1. polar orthorhombic (Pca21) ZrO2 with Ti on 12.5% of the cation sites, (111) film at -2% biaxial strain, one quasi-random Zr28Ti4O64 cell, single domain, axis 1 the long one and 3 along the polarization as counted from fluorite: DFT-LDA (remark: not checked against measurements) piezoelectric tensor component e33 -2.47 C/m², piezoelectric tensor component e31 -1.30 C/m², piezoelectric tensor component e32 -2.15 C/m², piezoelectric tensor component e15 -0.22 C/m², piezoelectric tensor component e24 0.92 C/m²
2. Ca/Hf co-substituted wurtzite GaN with cation-site fractions of 25% Ca and 25% Hf, no applied stress, one SQS realization with cell contents Ga24Ca12Hf12N48, uniformly poled (one domain): DFT (PBEsol) (remark: not checked against measurements) piezoelectric tensor component e33 1.91 C/m², piezoelectric tensor component e31 -0.54 C/m², piezoelectric tensor component e15 -0.25 C/m², effective e31 of a clamped film -1.88 C/m²
3. wurtzite Al0.67Sc0.33N doped with O (6.25% of anion sites), charge-compensated by cation vacancies (2.08% of cation sites), no applied stress, one SQS realization with cell contents Al31Sc16N45O3, uniformly poled (one domain): r2SCAN+rVV10 (remark: not checked against measurements) piezoelectric tensor component e33 2.38 C/m², piezoelectric tensor component e31 -0.67 C/m², piezoelectric tensor component e15 -0.24 C/m², effective e31 of a clamped film -2.12 C/m²
4. polar orthorhombic (Pca21) ZrO2 with Ca on 3.12% of the cation sites and compensating vacancies on 1.56% of the O sites, coherently strained (111) film, -3% biaxial, disorder represented by one Zr31CaO63 quasirandom cell, single ferroelectric domain, 1-axis long, 3-axis parallel to the fluorite-referenced polarization: r2SCAN+rVV10 (remark: not checked against measurements) piezoelectric tensor component e33 -2.86 C/m², piezoelectric tensor component e31 -0.88 C/m², piezoelectric tensor component e32 -2.52 C/m², piezoelectric tensor component e15 -0.08 C/m², piezoelectric tensor component e24 0.75 C/m²
5. polar orthorhombic (Pca21) Hf0.5Zr0.5O2 with Sr on 3.12% of the cation sites and compensating vacancies on 1.56% of the O sites, coherently strained (111) film, -2% biaxial, disorder represented by one Zr16Hf15SrO63 quasirandom cell, single ferroelectric domain, 1-axis long, 3-axis parallel to the fluorite-referenced polarization: DFT-LDA (remark: not checked against measurements) piezoelectric tensor component e33 -2.31 C/m², piezoelectric tensor component e31 -0.92 C/m², piezoelectric tensor component e32 -1.90 C/m², piezoelectric tensor component e15 -0.08 C/m², piezoelectric tensor component e24 0.71 C/m²
6. polar orthorhombic (Pca21) HfO2 with Cd on 3.12% of the cation sites and compensating vacancies on 1.56% of the O sites, cell and ions relaxed to zero stress, single Hf31CdO63 SQS cell, single-domain state, 1 along the long axis, 3 along P measured from the fluorite phase: DFT (r2SCAN) (remark: not checked against measurements) piezoelectric tensor component e33 -1.13 C/m², piezoelectric tensor component e31 -1.63 C/m², piezoelectric tensor component e32 -1.42 C/m², piezoelectric tensor component e15 -0.24 C/m², piezoelectric tensor component e24 0.57 C/m²
7. wurtzite AlN with Zn on 16.7% of the cation sites and Zr on 16.7% of the cation sites, (0001) film at +1% biaxial strain, one quasi-random Al32Zn8Zr8N48 cell, single domain: r2SCAN+rVV10 (remark: not checked against measurements) piezoelectric tensor component e33 2.37 C/m², piezoelectric tensor component e31 -0.62 C/m², piezoelectric tensor component e15 -0.25 C/m², effective e31 of a clamped film -1.80 C/m²
8. wurtzite AlN with Ca on 6.25% of the cation sites and compensating vacancies on 2.08% of the N sites, stress-free, one quasi-random Al45Ca3N47 cell, single domain: DFT (r2SCAN) (remark: not checked against measurements) piezoelectric tensor component e33 2.18 C/m², piezoelectric tensor component e31 -0.30 C/m², piezoelectric tensor component e15 -0.32 C/m², effective e31 of a clamped film -0.95 C/m²
9. Hf0.5Zr0.5O2 (polar orthorhombic, No. 29) doped with Gd and Nb on 12.5% and 12.5% of the cation sites respectively, cell and ions relaxed to zero stress, single Hf12Zr12Gd4Nb4O64 SQS cell, single-domain state, 1 along the long axis, 3 along P measured from the fluorite phase: DFT-LDA (remark: not checked against measurements) piezoelectric tensor component e33 -1.98 C/m², piezoelectric tensor component e31 -1.60 C/m², piezoelectric tensor component e32 -1.73 C/m², piezoelectric tensor component e15 -0.21 C/m², piezoelectric tensor component e24 0.86 C/m²
10. wurtzite AlN containing 25 at.% neodymium relative to total cations, no applied stress, one SQS realization with cell contents Al36Nd12N48, uniformly poled (one domain): DFT-LDA (remark: not checked against measurements) piezoelectric tensor component e33 1.59 C/m², piezoelectric tensor component e31 -0.77 C/m², piezoelectric tensor component e15 -0.59 C/m², effective e31 of a clamped film -1.43 C/m²
11. Zn/Hf co-substituted wurtzite Al0.67Sc0.33N with cation-site fractions of 4.17% Zn and 4.17% Hf, no applied stress, one SQS realization with cell contents Al28Sc16Hf2Zn2N48, uniformly poled (one domain): hybrid DFT (HSE06) (remark: not checked against measurements) piezoelectric tensor component e33 2.70 C/m², piezoelectric tensor component e31 -0.71 C/m², piezoelectric tensor component e15 -0.23 C/m², effective e31 of a clamped film -2.62 C/m²
12. HfO2 (polar orthorhombic, No. 29) doped with Ba and Nb on 3.12% and 6.25% of the cation sites respectively, cell and ions relaxed to zero stress, single Hf29Nb2BaO64 SQS cell, single-domain state, 1 along the long axis, 3 along P measured from the fluorite phase: DFT (r2SCAN) (remark: not checked against measurements) piezoelectric tensor component e33 -1.40 C/m², piezoelectric tensor component e31 -2.33 C/m², piezoelectric tensor component e32 -1.60 C/m², piezoelectric tensor component e15 -0.28 C/m², piezoelectric tensor component e24 0.76 C/m²